crystal & space group & method & result \\
\hline
La$_{4}$Bi$_{2}$N$_{2}$Se & C2/m, No. 12 & r²SCAN+rVV10 & elastic stiffness constant C$_{11}$ 60.1 GPa; elastic stiffness constant C$_{12}$ 27.0 GPa; elastic stiffness constant C$_{13}$ 16.0 GPa; elastic stiffness constant C$_{22}$ 79.5 GPa; elastic stiffness constant C$_{23}$ 50.3 GPa; elastic stiffness constant C$_{33}$ 77.1 GPa \\
Sc$_{5}$CoRh$_{4}$ & P4/mmm, No. 123 & r²SCAN + SOC & Co orbital moment for magnetization along the c axis 0.039 μB; orbital moment μ$_{L}$ of Co for spins parallel to the a axis 0.040 μB \\
C$_{10}$H$_{19}$Br$_{2}$N$_{3}$ & P2$_{1}$, No. 4 & r²SCAN+rVV10 & 2p orbital population per C atom (occupied states) 2.9; mean energy of the filled carbon 2p states measured from the valence band edge -4.94 eV; 1s orbital population per H atom (occupied states) 0.6; mean energy of the filled hydrogen 1s states measured from the valence band edge -5.59 eV; 2p orbital population per N atom (occupied states) 3.7; mean energy of the filled nitrogen 2p states measured from the valence band edge -6.61 eV \\
Tl$_{2}$Ca$_{2}$PuO$_{6}$ & C2/m, No. 12 & r2SCAN & mean atomic volume 17.9 A^3/atom \\